Computed values

[LAK + Boltzmann transport with a constant relaxation time] Zr2Au2In (P4/mbm), r2SCAN structure (remark: the same calculation in r2SCAN missed its lab check on Hall coefficients for a constant mean free path; a component's sign depends on the scattering that is assumed; so anisotropic that a polycrystal's value can lie far from the mean): normal Hall coefficient at 295 K (low field along a, negative for n-type conduction) = -0.819 ×10⁻¹⁰ m³/C, RH (ordinary, B → 0, B ∥ c, T = 295 K, negative if electron-like) = -9.42 ×10⁻¹⁰ m³/C, orientationally averaged weak-field ordinary Hall coefficient at 295 K = -3.69 ×10⁻¹⁰ m³/C
[CCSD(T)//ωB97X-D3(BJ)] dissociative ionization of gaseous Co(SiCl3) by electron impact yielding Co⁺ + SiCl3 + 2 e⁻ (remark: not checked against measurements): thermodynamic energy threshold E_thr at 0 K = 10.21 eV
[RPBE ΔSCF on r2SCAN+rVV10 geometries] bare TiN (100) substrate, surface Ti atom (bonded to 5 N, and to F of the adsorbate; level with the adsorbate-free surface's top heavy atom; one of 4 alike) beside intact adsorbed MoF6, adsorbed at an areal density of 0.86/nm² (remark: its lab check passed, but had no case like this; its calibration, in a metal, may not carry over): Ti 2p3/2 binding energy (referenced to the Fermi level, calibrated to one measured line) = 454.95 eV
[rev-vdW-DF2//r2SCAN+rVV10] methylated amorphous SiO2 as a model for SiOCH, with 2.8 Si–CH3 nm⁻² and 1.4 OH nm⁻², reaction OH* + AcOH → OAc* + H2O (AcOH = acetic acid), slab cell with a surface area of 1.45 nm² (remark: r2SCAN+rVV10 missed its lab check on barriers; one patch of a glass that a learned potential made; the slab may have a lower form): ETS − E(separated reactants) = 0.05 eV
[r²SCAN] β-trisilicon tetranitride, H in an interstitial position, charge -1, Cs symmetry, local vibrational mode: the 2nd highest of 3: fractional contribution of the defect's hydrogen atom to the kinetic energy of the mode = 0.96, vibration angle of the defect's H atom with respect to the c-axis = 89 degrees
[rev-vdW-DF2] AlCpI2 adsorbed on Al/Ir-terminated IrAl(110) (remark: this method missed its lab check; some starts fell apart, so it may be short-lived): binding energy to the surface (negative if bound) = -3.65 eV, formation energy relative to Al(s), CH4(g), HI(g) and H2(g) = 0.23 eV
[rev-vdW-DF2] pristine Cu(111), ordered monolayer of the thiol C11H24OS (R-SH → RS* + ½ H2, R = 11-hydroxyundecyl), molecular coverage 3.64 nm⁻², 1 per periodic cell (remark: without the metal adatoms that real thiolates bind): number of gauche defects in the chains = 0 per cell, average number of bonds anchoring the adsorbate to the surface = 2 per molecule, average S(molecule)–Cu(surface) bond distance = 2.28 Å
[GGA-PBEsol] cation-deficient wurtzite Zn0.67Mg0.33O with 2.08% of cation sites vacant to compensate Ge on 2.08% of cation sites, relaxed lattice parameters and positions (zero stress), one Zn30Mg16GeO48 SQS, no configurational averaging (remark: not checked against measurements): vL along c at constant D = 6.34 km/s
[ωB97M-V//ωB97X-D3(BJ)] gaseous RhBr(CO)3, name: bromotricarbonylrhodium: r.m.s. radius of the attached electron's orbital in the geometry-optimised anion = 2.1 Å
[RPBE//rev-vdW-DF2] decomposition of adsorbed Al(CH3)2F to adsorbed Al(CH3)F and adsorbed CH3 on Al/Ni-terminated NiAl(110) (remark: this method puts whole depositions too far uphill): reaction energy for separately adsorbed reactants and products = 0.22 eV
[binary-encounter-Bethe (BEB) theory on Hartree-Fock orbitals with an ωB97M-V threshold] gaseous CoO2, name: cobalt dioxide (remark: not checked against measurements; its ionization threshold is unsure; Hartree-Fock's electronic state may differ from DFT's; a ground state's spin is unsure; spin-contaminated): 12 eV total electron ionisation (EI) cross-section = 0.0431 Å², 15 eV total electron ionisation (EI) cross-section = 0.309 Å², 20 eV total electron ionisation (EI) cross-section = 1.21 Å², 30 eV total electron ionisation (EI) cross-section = 2.75 Å², 50 eV total electron ionisation (EI) cross-section = 4.38 Å², 70 eV total electron ionisation (EI) cross-section = 5.04 Å²
[rev-vdW-DF2] SiBr* dissociation to Br* and Si* on the Mo(110) surface (remark: this method missed its lab check; the saddle is mainly another motion than the bond's breaking): forward activation barrier from the adsorbed reactant = 0.25 eV
[ωB97M-V/SMD//B3LYP-D4] third activated complex of the reaction in which H3PO4 splits the gallium–arsenic bond of Ga(OH)2(H2O)-AsH2 (a cluster mimicking GaAs) in aqueous solution, 4 further explicit waters, etchant at 1 mol/L, a path on which the metal first binds the new group; at this point: Ga-As breaks: Ga(central)–As(leaving) Wiberg index = 0.21, central Ga atomic charge (IAO) = 1.34 e, IAO partial charge of the leaving arsenic atom = 0.19 e
[PBEsol ΔSCF on r2SCAN geometries] wurtzite ZnO (P63mc), Na on Zn's site next to Si on Zn's site, charge +1, atom: Si with 4 O at 1.63 to 1.67 Å, part of the defect (remark: such values missed their lab check; the frozen core may make Si's shifts 10 to 20% too large): Si 2p binding energy minus that of silicon substituting for zinc in charge state +2 = -0.45 eV
[TASK on r2SCAN geometries] antimony-doped P6₃mc ZnO with 1.39% substitution on the zinc sublattice (5.9×10²⁰ dopant atoms/cm³), neutral impurities periodically arranged on sites of 3m symmetry, undoped crystal's r2SCAN cell dimensions, no spin-orbit interaction (remark: not checked against measurements; another form is close in energy, and other methods may prefer it): VBM shift upon doping, with host-core alignment = -0.008 eV, Bloch character retained by the valence band edge = 96 %, Sb-projected weight of the valence-band edge = 0.0 %, energy shift of the bottom of the conduction band on doping, with the cores of the host atoms lined up = 0.200 eV, Bloch spectral weight of the CB edge = 82 %, Sb-projected weight of the conduction-band edge = 5.4 %
[r2SCAN ΔSCF on r2SCAN+rVV10 geometries] Ir(111), with a quarter layer of O in fcc hollows (2×2), Ta atom (in Cl4Ta; bonded to 4 Cl, and to O and 2 Ir of the surface) of reacted TaCl5 (split into Cl4Ta (on Ir and O) and Cl (on Ir)), coverage 0.98 per nm² (remark: not checked against measurements; other products may be lower; less sure for a transition metal in a compound): Ta 4f7/2 chemical shift from tantalum bonded to 5 Cl in the free TaCl5 molecule, vacuum-referenced by adding the adsorbate-free surface's work function = -3.75 eV, initial-state Ta 4f7/2 binding energy shift (vs. Ta bound to 5 Cl in gaseous TaCl5, work function of the adsorbate-free surface added) = -1.07 eV, core-hole screening part of ΔEB(Ta 4f7/2) relative to Ta coordinated by 5 Cl in TaCl5(g), with the adsorbate-free work function Φ added = -2.68 eV
[rev-vdW-DF2//r2SCAN+rVV10] mono-H-terminated Si(111), one H per top-layer Si, etch step (*Si)3SiH + Br2(g) → (*Si)3SiBr + HBr(g) (Br2 replacing H), A = 1.15 nm² per surface cell (remark: not checked against measurements): E_ads before reaction (negative = bound) = -0.34 eV, most favorable ΔEr among the sites examined, with reactants and products both at infinite separation = -1.85 eV
[ωB97M-V without VV10//ωB97X-D3(BJ)] gaseous AsHEt, name: ethylhydridoarsenic (remark: not checked against measurements): mean electronic polarisability at zero frequency = 8.91 Å³
[CCSD(T)//ωB97X-D3(BJ)] gas-phase dissociation SiMe(NH2)3 → Si(NH2)3 + CH3 (remark: not checked against measurements): dissociation energy at 0 K = 4.03 eV
[PBEsol on r2SCAN geometries] an extra Li atom in borosilicate glass with four B to 15 Si, charge 0, mean over cells' lowest sites (remark: not checked against measurements; the glass is a bond-switching model; charge or spin leaves the guest in some cells): solution energy referenced to bulk Li = 0.48 eV, insertion energy relative to an isolated Li atom = -1.19 eV
[ωB97M-V//ωB97X-D3(BJ)] gas-phase dissociation [(CuF)2]⁻ → CuF⁻ + CuF (remark: not checked against measurements): reaction energy for dissociation at 0 K = 2.67 eV
[ωB97M(2)//PBE0-D3(BJ)] gas-phase reaction AlH2Et → AlH + C2H6 (remark: not checked against measurements): molar enthalpy of reaction, Δ_rH_m, at 298 K = 98.8 kJ mol⁻¹
[RPBE//rev-vdW-DF2] the reaction SiH3SiH2* → SiH3* + SiH2* on Si-terminated Mo3Si(110) (remark: not checked against measurements; an adsorbate has partly split): reaction energy for separately adsorbed reactants and products = -0.20 eV
[ωB97M-V//r2SCAN+rVV10] COS on the hydroxylated (0001) face of alpha-phase Al2O3 bearing 15.3 bridging OH nm⁻², molecular adsorption, coverage 0.73 nm⁻² (remark: not checked against measurements): ΔE_ads (negative means binding) = -0.37 eV
[HSE06] rutile germanium oxide (P42/mnm, tetragonal), O vacancy defect, charge +1, spin 1/2, about C2v symmetry, nucleus: O with 3 Ge at 1.86 to 1.95 Å, 1.86 Å from the atom with the most spin (remark: this charge is never the stable one): smallest-magnitude principal value of the ¹⁷O hyperfine tensor = -130 MHz, ¹⁷O principal hyperfine coupling constant (middle by magnitude) = -132 MHz, ¹⁷O principal hyperfine coupling constant (largest in magnitude) = -175 MHz, core spin-polarisation contribution to A_iso(¹⁷O) = 8.56 MHz
[LAK ΔSCF on r2SCAN geometries] non-crystalline InGaZnO4, O atom (neighbours Zn at 1.89 Å (which has 5 O), Zn at 1.95 Å (3 O), In at 2.05 Å (6 O); 2.84 Å from the defect) at an O vacancy holding two H (charge 0; as two H on metals; the missing O was bonded to 3 In and 1 Zn; nearest metals In at 2.1 Å, In at 2.3 Å, Zn at 2.3 Å, In at 2.4 Å and Zn at 2.9 Å) (remark: not checked against measurements; a learned potential made the glass; includes a lasting rearrangement of the glass): O 1s XPS binding energy shift vs. the mean over O atoms in the defect-free film = -0.58 eV
[transition-state theory on r2SCAN+rVV10] Al(111) with 0.9 I per nm² on its terrace, etch step *AlI2 + *I → AlI3(g) (the Al is an adatom, and takes I from the terrace), 1.10 nm² cell (remark: not checked against measurements; a higher saddle may lie on the way; the products lie above the transition state): log10 of the rate constant for crossing the barrier (in s⁻¹) at 25 °C = 11.7, log10 of the rate constant for crossing the barrier (in s⁻¹) at 250 °C = 11.9, log10 of the rate constant for crossing the barrier (in s⁻¹) at 600 °C = 12.1
[harmonic transition-state theory on RPBE//rev-vdW-DF2] SiHI3_ads → SiI3_ads + H_ads on silicon-terminated NbSi2(10-12) (remark: an adsorbate has partly split; the path may rise further; only an estimate, as no saddle converged): log10 of the rate constant of the forward reaction in s⁻¹ at 200 °C = 10.2, log10 of the rate constant of the forward reaction in s⁻¹ at 300 °C = 10.6, log10 of the rate constant of the forward reaction in s⁻¹ at 400 °C = 10.9
[RPBE on r2SCAN+rVV10 geometries] shorted metal-ferroelectric-metal structure of Pca2_1 Hf0.5Zr0.5O2(001) with Ti-terminated TiB2(0001) as top and bottom electrodes, 8 cation planes in the ordered alloy film, lattice mismatch taken up by straining the AlB2-type TiB2, sharp-interface monodomain model, polarization relative to the cubic fluorite parent (remark: not checked against measurements; a band edge is near the Fermi level in r2SCAN+rVV10, so carriers may spill into the film): out-of-plane internal field E_int in the film (positive if parallel to the polarization) = -3.1 MV/cm
[PBE0-D3(BJ)//ωB97X-D3(BJ)] reaction AlHFCl(g) → AlHCl(g) + F(g) (remark: not checked against measurements): dissociation energy at 0 K = 6.45 eV
[r2SCAN+rVV10 on rev-vdW-DF2 geometries] bare monoclinic ZrO2(-111), ordered monolayer of the carboxylic acid C7H6O2 (R-COOH → RCOO* + H*, R = phenyl, H* on a surface anion) (remark: not checked against measurements; a small difference, which magnifies errors): ΔE_rxn per additional molecule for a coverage change from 2.25 to 4.51 nm⁻² (exothermic if negative) = -2.0 eV
[r2SCAN+rVV10] bare W(110) surface, (cyclopentadienyl)tris(dimethylamido)hafnium adsorbed on a full inhibitor layer of trimethylamine (bound by NMe3 → C3H8N* + ½ H2; 3.4 per nm²), slab cell with a surface area of 1.48 nm²: d_min(Hf_molecule–H_inhibitor) = 3.38 Å, vertical position of the precursor's Hf atom relative to the topmost non-hydrogen atom of the unperturbed layer, positive above = 3.6 Å, q_Bader of the adsorbed molecule = -0.02 e